Simulation summary

At the DFT-r2SCAN level, K3TlSc2O6 (space group C2/m) shows a formation energy relative to the convex hull of 30 meV per atom, a crystal binding energy relative to isolated atoms of 4.86 eV atom⁻¹, a mass per unit volume of 4.90 g/cm3 and a formation energy per atom including spin-orbit coupling of -2.374 eV atom⁻¹.
At the r2SCAN+rVV10 level, Sn₃TeSe₈ (space group R3̄m) shows a CIE L* of 67, a CIE 1976 a* coordinate of -1, a CIELAB b* of -6 and a chroma (C*ab) of 6.